First-principles data

crystal; symmetry; theory; electronic DOS in a window of about ±0.2 eV centered on the Fermi energy [states/eV per atom]
TiPd2Ag; Pmmn, No. 59; PBE; 0.618